{"formula": "MgO", "sg": "P42/mnm", "xc": "r²SCAN", "lattice parameter a [Å]": 5.490, "unit-cell parameter c [Å]": 3.263, "mass density [g/cm3]": 2.722, "average nearest-neighbor distance [Å]": 1.948, "shortest bond length from Mg to its first coordination sphere [Å]": 1.948, "d_max from Mg to its first coordination shell [Å]": 1.992, "expt.": "MgO (periclase, Fm-3m): density = 3.6 g/cm³ (specific gravity)"}
{"formula": "tetragonal InPt₂Ta₂", "sg": "I4/mmm, no. 139", "xc": "PET-OMAD-S (machine-learned potential)", "remark": "without LO-TO splitting", "ω_max(Γ) [cm^-1]": 174}